Relaxed structures from a DFT study of one Ne atom in amorphous Sc2O3

They can include metastable forms, forms that only their symmetry keeps from distorting, and reference structures, such as a clean host or a free molecule. Many lattices were held, and may come from another functional. Learned potentials proposed many of the starting structures, and made any amorphous part.

A cell of the film with one added Ne (1 Ne, 63 O and 42 Sc atoms), relaxed in r2SCAN+rVV10:
106
Lattice="10.9711 0.2395 -0.0408 0.2362 10.6933 0.0107 -0.0471 0.0091 10.8059" pbc="T T T"
O 4.033 6.991 0.274
Sc 2.287 2.585 0.451
O 7.055 4.133 0.457
O 7.435 7.448 0.47
O 3.773 4.291 0.599
Sc 0.328 5.5 0.713
Sc 5.534 8.159 0.935
Sc 8.317 2.461 0.96
Sc 0.583 10.66 1.01
O 3.998 1.725 1.235
Sc 8.225 5.649 1.201
O 6.642 1.407 1.311
Sc 9.127 8.584 1.384
O 1.032 3.835 1.453
O 2.274 9.411 1.452
Sc 5.365 3.194 1.551
O 1.697 6.759 1.564
O 5.162 9.995 1.734
O 9.731 1.325 1.819
O 9.917 6.714 1.885
O 1.471 1.289 2.131
O 9.263 4.032 2.139
Sc 3.672 5.926 2.05
O 10.711 9.495 2.346
Sc 3.133 0.092 2.483
O 7.874 9.407 2.672
Sc 10.878 2.882 2.77
O 5.217 7.265 2.76
Sc 6.128 0.425 3.124
O 4.686 4.432 3.088
Sc 1.433 8.185 3.07
O 7.711 6.178 3.164
O 6.297 2.611 3.52
Sc 9.619 10.82 3.629
Sc 9.644 5.692 3.788
O 2.817 6.621 3.84
Sc 7.007 7.998 3.845
O 4.23 0.927 4.022
O 2.873 9.391 4.034
Sc 6.492 4.837 4.145
O 0.2 4.194 4.345
O 0.234 6.989 4.331
O 10.202 1.845 4.441
Ne 1.859 2.18 4.479
O 7.595 0.447 4.591
Sc 4.245 7.815 4.599
Sc 4.366 2.879 4.708
O 5.715 9.304 4.691
O 8.347 4.221 4.857
Sc 1.621 5.48 4.982
O 10.548 10.004 5.201
Sc 7.502 2.337 5.355
O 5.961 6.395 5.413
O 8.198 8.281 5.447
O 3.249 4.41 5.606
O 5.849 3.658 5.792
Sc 10.217 8.149 5.757
Sc 3.603 10.518 5.753
Sc 9.986 3.928 6.105
O 9.654 6.099 6.088
Sc 10.854 0.959 6.257
Sc 6.938 9.938 6.329
O 3.543 1.911 6.393
O 3.507 8.254 6.399
O 6.6 1.292 6.842
O 8.983 2.273 6.798
Sc 7.742 6.695 6.801
O 1.942 10.661 6.876
O 0.635 2.578 6.973
Sc 5.117 5.113 7.034
O 1.374 5.533 7.016
Sc 2.42 3.464 7.247
O 5.014 10.306 7.204
O 0.287 7.989 7.541
Sc 2.228 7.368 7.64
O 6.547 8.112 7.606
O 6.936 5.196 7.94
O 8.33 9.998 7.942
Sc 4.872 1.644 7.959
O 9.851 4.404 8.114
O 4.002 6.429 8.238
Sc 4.729 8.586 8.21
O 10.45 0.672 8.269
Sc 8.03 1.252 8.331
O 4.205 3.767 8.306
Sc 10.649 6.224 8.296
O 8.979 7.378 8.428
Sc 10.197 9.463 8.796
Sc 10.86 2.714 8.908
Sc 2.032 10.658 8.907
O 2.868 8.793 9.011
O 1.722 3.652 9.347
Sc 8.166 4.42 9.302
O 3.558 0.896 9.418
O 6.304 1.502 9.42
Sc 7.567 8.524 9.387
Sc 3.257 5.115 9.656
O 1.302 6.371 9.716
O 8.921 2.559 9.812
O 5.711 9.251 9.969
O 0.706 9.384 10.174
O 0.916 1.327 10.316
O 9.499 5.492 10.382
O 9.003 9.527 10.461
Sc 5.158 0.514 10.754
Sc 2.154 8.02 10.784

A cell of the film with one added Ne (1 Ne, 63 O and 42 Sc atoms), relaxed in r2SCAN+rVV10:
106
Lattice="10.9711 0.2395 -0.0408 0.2362 10.6933 0.0107 -0.0471 0.0091 10.8059" pbc="T T T"
O 3.995 7.062 0.322
Sc 2.312 2.605 0.46
O 7.093 4.117 0.505
O 7.455 7.484 0.511
O 3.795 4.314 0.556
Sc 0.322 5.497 0.734
Sc 8.351 2.475 0.986
Sc 5.532 8.188 0.956
Sc 0.607 10.677 1.041
O 4.017 1.735 1.227
Sc 8.242 5.667 1.206
O 6.675 1.401 1.29
Sc 9.134 8.607 1.386
Sc 5.39 3.201 1.533
O 1.088 3.857 1.476
O 2.276 9.432 1.46
O 1.677 6.77 1.576
O 5.176 10.013 1.736
O 9.765 1.346 1.849
O 9.917 6.736 1.887
Sc 3.659 5.936 2.041
O 1.509 1.32 2.2
O 9.326 4.07 2.155
O 10.722 9.511 2.361
Sc 3.145 0.101 2.497
O 7.891 9.427 2.687
Sc 10.945 2.887 2.811
O 5.231 7.264 2.765
Sc 6.15 0.438 3.11
O 4.684 4.435 3.062
Sc 1.433 8.19 3.082
O 7.72 6.173 3.174
O 6.299 2.614 3.487
Sc 9.641 10.831 3.647
Sc 9.646 5.662 3.779
O 2.821 6.628 3.837
Sc 7.02 8.002 3.837
O 4.237 0.923 4.021
O 2.878 9.391 4.035
Sc 6.481 4.833 4.126
O 0.232 6.987 4.333
O 0.225 4.174 4.369
O 10.293 1.831 4.459
O 7.607 0.467 4.59
Sc 4.257 7.81 4.601
Sc 4.318 2.879 4.659
O 5.726 9.299 4.688
O 8.343 4.195 4.84
Sc 1.617 5.488 4.98
O 10.537 9.993 5.223
Sc 7.466 2.345 5.362
O 5.943 6.383 5.405
O 8.188 8.278 5.457
O 3.225 4.4 5.571
Sc 3.581 10.517 5.744
O 5.804 3.638 5.752
Sc 10.204 8.134 5.76
Sc 9.978 3.909 6.106
O 9.643 6.083 6.082
Sc 10.873 0.948 6.264
O 3.487 1.904 6.345
Sc 6.931 9.933 6.325
O 3.498 8.262 6.392
O 6.582 1.285 6.841
O 8.966 2.26 6.786
Sc 7.735 6.678 6.796
O 1.938 10.632 6.902
O 0.624 2.564 6.986
Sc 5.112 5.096 7.002
O 1.369 5.533 7.018
Sc 2.399 3.456 7.206
O 5.004 10.307 7.192
Sc 2.214 7.381 7.627
O 0.256 7.977 7.559
O 6.528 8.087 7.617
O 6.983 5.089 7.829
Sc 4.849 1.647 7.934
O 8.32 9.994 7.945
O 9.866 4.388 8.119
O 3.966 6.418 8.203
Sc 4.714 8.596 8.204
O 10.452 0.68 8.288
Sc 8.015 1.255 8.328
O 4.182 3.756 8.267
Sc 10.643 6.22 8.31
O 8.94 7.334 8.442
Sc 10.196 9.482 8.808
Sc 10.869 2.706 8.923
Sc 2.031 10.658 8.928
O 2.852 8.786 9.014
O 1.715 3.639 9.342
Sc 8.188 4.406 9.282
O 3.558 0.893 9.408
O 6.28 1.53 9.399
Sc 7.564 8.529 9.39
Sc 3.205 5.1 9.616
O 1.288 6.361 9.731
O 8.92 2.555 9.819
Ne 5.839 5.913 9.924
O 5.707 9.254 9.967
O 0.693 9.401 10.197
O 0.93 1.335 10.352
O 9.503 5.482 10.383
O 8.993 9.543 10.457
Sc 5.165 0.525 10.741
Sc 2.134 8.027 10.797

A cell of the film with one added Ne (1 Ne, 63 O and 42 Sc atoms), relaxed in r2SCAN+rVV10:
106
Lattice="10.9711 0.2395 -0.0408 0.2362 10.6933 0.0107 -0.0471 0.0091 10.8059" pbc="T T T"
O 4.057 7.072 0.339
O 7.069 4.103 0.424
O 7.44 7.442 0.445
Sc 2.283 2.601 0.455
O 3.76 4.316 0.537
Sc 0.314 5.507 0.684
Sc 8.327 2.447 0.984
Sc 5.574 8.196 0.989
Sc 0.56 10.655 0.997
Sc 8.194 5.644 1.17
O 6.645 1.4 1.328
O 3.993 1.759 1.25
O 1.022 3.854 1.44
Sc 9.082 8.58 1.4
O 2.238 9.427 1.447
Sc 5.374 3.221 1.526
O 1.663 6.776 1.515
O 5.123 10.021 1.736
O 9.736 1.328 1.85
O 9.886 6.708 1.845
Sc 3.655 5.942 2.021
O 9.237 4.03 2.136
O 1.458 1.314 2.164
O 10.667 9.502 2.333
Sc 3.096 0.126 2.473
O 7.779 9.36 2.669
Sc 10.907 2.887 2.796
O 5.201 7.291 2.816
O 4.723 4.479 3.033
Sc 1.367 8.188 3.018
Sc 6.126 0.395 3.126
O 7.662 6.171 3.111
O 6.264 2.594 3.539
Sc 9.635 10.848 3.645
Sc 9.575 5.673 3.724
O 2.744 6.657 3.786
Sc 6.983 7.947 3.936
O 4.214 0.876 4.01
O 2.81 9.423 4.024
Sc 6.467 4.848 4.168
O 0.146 6.969 4.233
O 11.018 4.418 4.268
O 10.254 1.838 4.46
Sc 4.131 7.966 4.49
O 7.609 0.462 4.601
Sc 4.288 2.808 4.604
O 5.713 9.318 4.724
O 8.298 4.225 4.888
Sc 1.509 5.433 4.858
O 2.642 3.832 5.037
O 10.623 9.993 5.156
Sc 7.426 2.352 5.37
O 6.229 6.402 5.476
O 8.264 8.32 5.467
Ne 3.881 5.79 5.708
Sc 10.275 8.155 5.717
O 5.686 3.737 5.785
Sc 3.636 10.527 5.782
Sc 9.957 3.884 6.084
Sc 10.906 0.93 6.246
O 9.748 6.095 6.152
O 3.592 1.862 6.372
O 3.566 8.293 6.386
Sc 6.957 9.953 6.35
O 8.947 2.273 6.798
Sc 7.853 6.741 6.806
O 6.585 1.312 6.855
O 0.624 2.544 6.945
O 1.558 5.504 6.92
O 1.98 10.656 6.894
Sc 2.4 3.396 7.038
Sc 5.364 5.133 7.245
O 5.053 10.307 7.24
O 0.373 7.982 7.484
Sc 2.302 7.374 7.606
O 6.595 8.091 7.647
Sc 4.869 1.651 7.974
O 7.13 5.204 8.001
O 8.338 10.015 7.951
O 9.938 4.375 8.121
O 10.484 0.646 8.249
O 4.182 3.781 8.196
Sc 10.708 6.218 8.214
Sc 4.778 8.594 8.245
Sc 8.043 1.254 8.345
O 4.093 6.442 8.278
O 9.1 7.454 8.453
Sc 10.219 9.423 8.781
Sc 10.916 2.681 8.894
Sc 2.049 10.642 8.919
O 2.901 8.787 9.002
O 1.726 3.594 9.311
Sc 8.282 4.345 9.337
O 3.577 0.893 9.431
O 6.314 1.548 9.432
Sc 7.6 8.527 9.413
Sc 3.19 5.055 9.566
O 1.345 6.349 9.658
O 8.991 2.497 9.845
O 5.753 9.277 9.998
O 0.721 9.369 10.156
O 0.942 1.301 10.334
O 9.504 5.484 10.376
O 9.031 9.541 10.476
Sc 5.167 0.531 10.764
Sc 2.177 8.022 10.768

A cell of the film with one added Ne (1 Ne, 63 O and 42 Sc atoms), relaxed in r2SCAN+rVV10:
106
Lattice="10.9711 0.2395 -0.0408 0.2362 10.6933 0.0107 -0.0471 0.0091 10.8059" pbc="T T T"
O 4.065 7.027 0.285
Sc 2.3 2.59 0.421
O 7.071 4.155 0.458
O 7.453 7.471 0.481
O 3.774 4.317 0.62
Sc 0.342 5.516 0.705
Sc 8.335 2.481 0.964
Sc 5.562 8.202 0.951
Sc 0.591 10.663 1.022
Sc 8.24 5.666 1.214
O 6.653 1.44 1.323
O 4.003 1.757 1.253
O 0.985 3.81 1.38
Sc 9.143 8.596 1.396
O 2.289 9.421 1.461
Sc 5.386 3.225 1.56
O 1.725 6.76 1.569
O 5.176 10.033 1.746
O 9.735 1.332 1.83
O 9.942 6.724 1.893
Sc 3.723 5.966 2.052
O 1.467 1.282 2.163
O 9.261 4.043 2.153
O 10.729 9.5 2.361
Sc 3.136 0.112 2.502
O 7.891 9.429 2.68
Sc 10.89 2.879 2.774
O 5.245 7.315 2.772
Sc 6.138 0.452 3.143
O 4.785 4.499 3.077
Sc 1.457 8.189 3.075
O 7.744 6.212 3.183
Ne 2.49 3.217 3.44
O 6.29 2.603 3.554
Sc 9.644 10.828 3.643
Sc 9.675 5.7 3.794
O 2.849 6.629 3.842
Sc 7.03 8.027 3.864
O 4.221 0.953 4.037
O 2.89 9.395 4.043
Sc 6.532 4.867 4.168
O 0.266 6.997 4.346
O 10.278 1.846 4.445
O 0.237 4.203 4.356
O 7.624 0.468 4.602
Sc 4.268 7.833 4.612
Sc 4.408 2.896 4.747
O 5.731 9.337 4.706
O 8.388 4.216 4.848
Sc 1.653 5.5 4.997
O 10.567 10.014 5.216
Sc 7.52 2.354 5.368
O 5.992 6.428 5.423
O 8.216 8.316 5.469
O 3.321 4.478 5.66
O 5.894 3.69 5.816
Sc 10.237 8.16 5.767
Sc 3.613 10.539 5.751
Sc 10.013 3.942 6.112
O 9.658 6.114 6.09
Sc 10.897 0.972 6.255
Sc 6.95 9.96 6.346
O 3.529 1.942 6.377
O 3.526 8.262 6.412
O 6.602 1.316 6.848
O 9.005 2.285 6.801
Sc 7.755 6.726 6.817
O 1.967 10.666 6.888
O 0.656 2.595 6.978
Sc 5.122 5.137 7.042
O 1.379 5.545 7.022
O 5.016 10.335 7.216
Sc 2.431 3.495 7.252
O 0.306 8.005 7.55
O 6.56 8.143 7.621
Sc 2.245 7.383 7.653
Sc 4.872 1.667 7.971
O 6.951 5.23 7.957
O 8.338 10.03 7.963
O 9.868 4.421 8.121
Sc 4.742 8.614 8.226
O 10.483 0.684 8.273
Sc 8.032 1.281 8.336
O 4.223 3.781 8.318
Sc 10.66 6.244 8.305
O 4.016 6.447 8.259
O 8.999 7.414 8.433
Sc 10.21 9.482 8.802
Sc 10.872 2.724 8.911
Sc 2.035 10.67 8.916
O 2.882 8.81 9.022
O 1.745 3.658 9.341
Sc 8.177 4.443 9.309
O 3.557 0.93 9.435
O 6.303 1.533 9.424
Sc 7.583 8.551 9.403
Sc 3.273 5.129 9.667
O 1.324 6.381 9.718
O 8.932 2.575 9.814
O 5.729 9.288 9.981
O 0.718 9.388 10.184
O 0.919 1.332 10.326
O 9.505 5.523 10.384
O 9.023 9.547 10.477
Sc 5.163 0.549 10.772
Sc 2.174 8.034 10.794

A cell of the film with one added Ne (1 Ne, 63 O and 42 Sc atoms), relaxed in r2SCAN+rVV10:
106
Lattice="11.0257 -0.1217 -0.1892 -0.119 10.6188 0.1694 -0.1896 0.1707 10.7749" pbc="T T T"
Sc 10.098 2.716 0.023
O 9.79 8.74 0.024
O 5.402 1.648 0.091
Sc 3.396 0.837 0.343
Sc 2.72 6.443 0.502
O 7.443 6.758 0.556
O 4.639 7.21 0.618
O 4.101 4.821 0.745
O 1.465 8.038 0.82
Sc 5.727 8.864 0.831
Sc 8.958 -0.045 0.878
O 9.43 4.401 0.944
O 6.622 4.067 1.032
O 8.337 1.823 1.361
O 0.074 0.126 1.493
O 0.58 3.079 1.622
Sc 5.656 5.858 1.846
O 10.338 6.711 1.757
Sc 6.26 1.643 1.909
Sc 2.798 3.489 1.862
O 2.609 1.227 2.14
Sc 0.198 8.715 2.201
Ne 3.266 9.223 2.205
O 2.047 5.461 2.251
O 5.622 10.364 2.303
Sc 8.206 3.71 2.399
Sc 8.355 7.218 2.396
O 8.95 9.181 2.518
Sc 0.046 4.929 2.57
O 6.314 7.818 2.584
O 4.64 2.698 2.728
Sc 0.644 1.451 2.996
O 7.391 5.379 3.381
O 9.794 3.769 3.645
O 4.594 5.45 3.588
O 7.177 2.496 3.813
O 1.316 8.214 3.788
O 9.863 0.916 3.917
Sc 3.432 1.494 4.044
O 1.947 3.054 3.962
Sc 2.562 6.333 4.003
Sc 5.608 9.101 3.987
Sc 5.633 3.778 4.195
O 9.147 7.38 4.246
O 0.701 5.585 4.525
O 3.959 7.861 4.531
Sc 8.989 9.716 4.46
O 1.722 0.468 4.651
O 4.351 10.468 4.898
Sc 9.081 2.459 4.98
O 7.075 10.049 5.102
Sc 0.016 7.381 5.243
Sc 8.138 6.064 5.331
Sc 2.572 9.266 5.336
O 4.732 2.4 5.407
Sc 4.963 6.358 5.569
O 6.66 7.412 5.61
O 10.556 9.262 5.624
Sc 1.191 3.931 5.713
Sc 6.128 0.911 5.829
O 3.115 5.144 5.856
O 5.93 4.619 6.113
O 10.716 2.415 6.188
O 1.745 7.633 6.277
O 8.653 4.428 6.468
Sc 1.126 0.893 6.605
O 7.848 1.886 6.724
O 9.833 6.751 6.674
Sc 4.041 3.508 7.005
O 2.259 2.622 7.061
O 2.369 10.098 7.247
O 4.56 7.197 7.317
Sc 6.31 8.617 7.273
O 0.886 5.062 7.519
Sc 2.49 6.35 7.511
Sc 10.109 8.696 7.455
Sc 7.049 3.708 7.639
O 5.624 10.46 7.587
O 10.683 0.167 7.765
Sc 9.945 5.109 7.889
O 8.203 8.889 7.917
Sc 9.593 1.842 7.981
O 5.418 2.549 8.297
O 3.547 4.742 8.633
O 8.488 3.652 9.092
O 0.426 8.599 9.12
Sc 2.495 9.33 9.065
O -0.138 3.19 9.188
Sc 1.667 3.945 9.222
O 6.156 5.068 9.152
O 6.043 8.168 9.224
Sc 5.799 0.594 9.273
O 9.123 6.439 9.34
Sc 4.825 6.66 9.286
O 2.877 7.332 9.298
Sc 7.948 8.257 9.815
O 1.86 0.303 9.883
O 9.472 1.063 9.918
Sc 4.817 3.71 10.193
O 4.203 10.087 10.248
Sc -0.126 10.423 10.165
O 0.968 5.59 10.313
Sc 7.769 5.164 10.391
O 2.806 2.91 10.6
Sc -0.257 7.215 10.602
O 7.04 10.099 10.67

A cell of the film with one added Ne (1 Ne, 63 O and 42 Sc atoms), relaxed in r2SCAN+rVV10:
106
Lattice="11.0257 -0.1217 -0.1892 -0.119 10.6188 0.1694 -0.1896 0.1707 10.7749" pbc="T T T"
Sc 10.11 2.643 0.032
O 3.096 2.867 0.008
O 9.715 8.732 0.019
O 5.41 1.634 0.075
O 4.451 5.313 0.267
Sc 3.407 0.821 0.434
Sc 2.755 6.604 0.552
O 7.415 6.658 0.601
O 1.425 8.15 0.791
Sc 8.914 -0.076 0.855
O 9.455 4.374 0.919
Sc 5.547 8.949 0.881
O 6.614 3.971 1.042
O 0.038 0.18 1.428
O 8.336 1.783 1.394
O 4.276 7.545 1.43
O 0.593 3.06 1.563
O 10.392 6.721 1.772
Sc 6.227 1.691 1.908
Sc 5.678 6.028 1.876
Sc 2.739 3.389 1.99
O 2.608 1.203 2.211
O 2.148 5.403 2.182
Sc 0.235 8.774 2.222
O 5.378 10.425 2.273
Sc 8.232 3.717 2.386
Sc 8.42 7.25 2.397
Sc 0.091 4.912 2.531
O 9.096 9.205 2.539
O 6.497 7.963 2.593
O 4.605 2.722 2.773
Sc 0.624 1.428 2.958
O 7.417 5.404 3.38
O 9.847 3.762 3.618
O 4.638 5.464 3.573
O 7.232 2.519 3.781
O 1.823 3.072 3.849
O 1.362 8.209 3.781
Sc 2.609 6.38 3.907
Sc 5.538 9.153 3.942
O 9.932 0.917 4.018
Sc 5.706 3.8 4.155
Sc 3.352 1.56 4.267
O 9.157 7.416 4.273
O 1.674 0.356 4.527
O 0.755 5.617 4.464
Sc 8.994 9.716 4.465
O 3.982 7.873 4.552
Sc 9.098 2.494 4.993
O 7.066 10.099 4.965
O 4.313 10.489 4.968
Sc 0.048 7.384 5.237
Sc 8.13 6.092 5.327
Sc 2.589 9.252 5.332
O 4.904 2.398 5.385
Sc 4.971 6.342 5.539
Sc 1.19 3.911 5.658
O 6.655 7.416 5.67
O 10.571 9.285 5.675
Sc 6.179 0.874 5.844
O 3.121 5.13 5.821
O 5.947 4.623 6.091
O 10.729 2.433 6.237
O 2.411 2.414 6.349
O 1.749 7.613 6.294
Sc 0.917 0.745 6.387
O 8.681 4.431 6.404
O 7.895 1.862 6.705
O 9.858 6.747 6.672
Sc 4.047 3.473 6.896
O 2.249 10.097 7.233
O 4.529 7.109 7.308
Sc 6.2 8.524 7.367
Sc 2.483 6.309 7.491
Sc 10.03 8.676 7.494
Sc 7.085 3.687 7.59
O 0.91 4.97 7.571
O 5.625 10.405 7.597
O 10.623 0.129 7.765
Sc 9.948 5.123 7.863
Sc 9.63 1.85 7.997
O 8.102 8.8 7.966
O 5.501 2.533 8.269
Ne 3.189 1.599 8.524
O 3.514 4.606 8.563
O 8.616 3.657 9.018
O 6.247 4.991 9.064
O 0.385 8.586 9.115
Sc 2.428 9.331 9.066
Sc 4.799 6.454 9.232
Sc 5.81 0.586 9.27
O 0.027 3.014 9.299
O 9.102 6.433 9.348
O 2.915 7.337 9.333
O 5.913 8.058 9.347
Sc 1.652 4.07 9.459
O 9.38 1.032 9.895
Sc 7.85 8.219 9.874
O 1.831 0.249 10.024
Sc 4.893 3.695 10.162
O 4.168 10.107 10.215
Sc -0.163 10.422 10.175
Sc 7.795 5.117 10.38
O 0.924 5.655 10.389
Sc 10.725 7.126 10.442
O 6.975 10.062 10.705

A cell of the film with one added Ne (1 Ne, 63 O and 42 Sc atoms), relaxed in r2SCAN+rVV10:
106
Lattice="11.0257 -0.1217 -0.1892 -0.119 10.6188 0.1694 -0.1896 0.1707 10.7749" pbc="T T T"
O 5.429 1.581 0.067
O 3.087 2.842 0.12
O 9.665 8.71 0.067
Sc 10.24 2.377 0.185
O 4.455 5.307 0.319
Sc 3.457 0.751 0.521
Sc 2.897 6.636 0.633
O 7.47 6.653 0.71
Sc 5.709 8.951 0.725
O 1.643 8.248 0.767
O 9.416 4.122 0.936
O 10.881 0.539 0.998
O 6.596 3.94 0.985
Sc 8.704 10.43 1.027
O 8.178 1.628 1.445
O 10.511 6.55 1.576
O 4.721 7.521 1.728
O 0.693 3.115 1.754
Sc 6.173 1.448 1.924
Sc 5.789 5.759 1.852
Sc 8.882 7.603 2.005
Sc 2.731 3.58 2.057
O 4.976 10.349 2.119
O 2.099 5.491 2.196
O 7.356 9.106 2.206
Sc 0.959 9.37 2.245
O 2.296 0.513 2.259
Sc 8.108 3.544 2.378
Sc -0.019 4.916 2.549
O 4.45 2.477 2.649
O 9.993 9.296 2.597
Sc 0.502 1.509 3.117
O 7.066 5.103 3.447
O 4.422 5.236 3.52
O 9.645 3.867 3.653
Sc 5.427 9.072 3.724
O 7.039 2.337 3.813
O 1.506 8.227 3.783
O 9.061 7.28 3.948
O 9.778 1.029 3.957
Sc 3.335 1.286 4.025
O 1.929 2.92 3.967
Sc 2.563 6.329 3.979
Sc 5.507 3.634 4.163
Sc 8.926 9.757 4.216
O 0.691 5.574 4.469
O 3.988 7.766 4.578
O 1.637 0.379 4.777
O 6.906 10.019 4.764
O 4.294 10.324 4.862
Sc -0.062 7.461 5.004
Sc 8.993 2.581 5.063
Sc 8.088 5.998 5.067
O 4.612 2.231 5.376
Sc 4.93 6.231 5.535
Sc 2.579 9.182 5.464
O 10.376 9.194 5.496
O 6.634 7.272 5.592
Sc 6.108 0.815 5.681
Sc 1.171 3.959 5.776
O 3.009 5.135 5.886
O 5.746 4.445 6.099
O 10.658 2.497 6.225
O 8.538 4.466 6.317
O 1.587 7.602 6.319
O 9.822 6.746 6.481
Ne 8.532 10.487 6.542
Sc 1.141 0.91 6.687
O 7.737 1.966 6.693
O 2.22 2.595 7.002
Sc 4.009 3.426 6.991
O 4.508 7.071 7.282
Sc 6.208 8.436 7.294
O 2.359 10.064 7.347
Sc 10.083 8.628 7.36
O 5.71 10.347 7.486
Sc 7.022 3.696 7.564
O 0.815 5.013 7.639
Sc 2.403 6.347 7.551
O 10.664 0.165 7.747
Sc 9.844 5.21 7.746
O 8.139 8.56 7.887
Sc 9.582 1.926 8.044
O 5.368 2.529 8.315
O 3.511 4.657 8.615
O 8.648 3.721 8.874
O 6.271 4.952 9.119
O 0.358 8.629 9.111
Sc 5.765 0.594 9.151
Sc 4.802 6.379 9.192
Sc 2.422 9.34 9.204
O 5.942 7.972 9.326
O 0.065 2.845 9.439
Sc 1.662 3.997 9.44
O 9.199 6.402 9.384
O 2.997 7.374 9.405
O 9.18 1.006 9.78
Sc 7.889 8.148 9.777
O 1.81 0.312 10.067
Sc -0.242 10.513 10.101
Sc 4.886 3.637 10.206
O 4.166 10.088 10.186
Sc 7.9 5.052 10.376
O 1.134 5.691 10.39
O 6.974 10.092 10.428
Sc -0.142 7.272 10.63

A cell of the film with one added Ne (1 Ne, 63 O and 42 Sc atoms), relaxed in r2SCAN+rVV10:
106
Lattice="11.0257 -0.1217 -0.1892 -0.119 10.6188 0.1694 -0.1896 0.1707 10.7749" pbc="T T T"
O 5.409 1.625 0.068
Sc 10.192 2.466 0.15
O 3.078 2.876 0.119
O 9.685 8.77 0.135
O 4.488 5.338 0.316
Sc 3.454 0.796 0.532
Sc 2.921 6.65 0.636
O 7.463 6.769 0.788
O 1.689 8.273 0.77
Sc 5.698 8.989 0.763
O 10.853 0.619 0.998
O 6.606 3.984 1.008
O 9.415 4.221 0.987
Sc 8.721 10.519 1.06
O 8.18 1.731 1.39
O 10.58 6.61 1.597
O 4.679 7.545 1.68
O 0.655 3.157 1.768
Sc 6.179 1.521 1.905
Sc 5.78 5.755 1.867
Sc 2.69 3.581 2.047
Sc 8.981 7.692 2.012
O 4.991 10.403 2.139
O 2.141 5.503 2.223
O 2.296 0.561 2.273
O 7.505 9.341 2.346
Sc 1.048 9.364 2.296
Sc 8.137 3.564 2.419
Sc -0.004 4.968 2.595
O 4.438 2.525 2.662
O 10.149 9.301 2.714
Sc 0.466 1.513 3.089
O 7.089 4.983 3.52
Ne 6.578 7.338 3.475
O 4.493 5.296 3.569
O 9.659 3.913 3.725
O 7.026 2.255 3.831
O 1.619 8.247 3.834
Sc 5.355 9.218 3.785
O 9.716 1.051 3.899
O 9.099 7.215 3.932
O 1.903 2.944 3.978
Sc 2.64 6.349 4.011
Sc 3.308 1.352 4.059
Sc 5.533 3.632 4.191
Sc 8.86 9.797 4.224
O 0.732 5.638 4.493
O 4.107 7.81 4.644
O 1.647 0.38 4.817
O 4.281 10.404 4.898
Sc -0.043 7.546 4.99
Sc 9.02 2.551 5.088
Sc 8.239 5.889 5.122
O 6.879 9.813 5.082
O 4.611 2.243 5.407
O 10.272 9.248 5.513
Sc 5.017 6.221 5.624
Sc 2.628 9.216 5.551
Sc 6.134 0.836 5.773
Sc 1.175 3.988 5.781
O 3.043 5.166 5.898
O 6.82 7.014 5.928
O 10.707 2.465 6.19
O 5.775 4.392 6.153
O 8.626 4.375 6.409
O 1.557 7.675 6.378
O 9.842 6.748 6.496
Sc 1.158 0.952 6.713
O 7.812 1.857 6.725
O 2.228 2.64 7.037
Sc 4.032 3.44 7.014
Sc 6.331 8.528 7.222
O 4.475 7.141 7.281
Sc 10.093 8.689 7.367
O 2.373 10.106 7.4
O 5.618 10.392 7.54
Sc 7.052 3.693 7.633
O 0.829 5.036 7.642
Sc 2.42 6.387 7.553
O 10.649 0.185 7.736
Sc 9.876 5.247 7.808
O 8.2 8.843 7.919
Sc 9.582 1.907 8.026
O 5.411 2.544 8.33
O 3.54 4.685 8.627
O 8.661 3.745 8.981
O 6.289 4.982 9.132
Sc 5.777 0.611 9.183
Sc 4.837 6.447 9.164
O 0.358 8.688 9.15
Sc 2.425 9.359 9.248
O 6.024 8 9.256
O 0.073 2.861 9.425
Sc 1.669 4.013 9.418
O 9.186 6.488 9.402
O 3.011 7.393 9.416
O 9.17 1.037 9.775
Sc 7.918 8.254 9.778
O 1.814 0.352 10.087
Sc -0.243 10.566 10.124
Sc 4.888 3.689 10.205
O 4.178 10.096 10.24
Sc 7.895 5.133 10.419
O 1.122 5.708 10.383
O 6.973 10.118 10.494
Sc -0.114 7.318 10.642
